Formula	Theory	Remark	0 K thermochemical threshold energy [eV]
the gas-phase dissociative ionization e⁻ + Y(NH2)(OEt)2 → Y(OEt)2 + NH2⁺ + 2 e⁻	r2SCAN-D4//ωB97X-D3(BJ)	not checked against measurements	14.89
gas-phase dissociative electron attachment e⁻ + VH(NHMe)3 → VH(NHMe)2⁻ + NHMe	B2GP-PLYP-D3(BJ)//ωB97X-D3(BJ)	not checked against measurements	2.77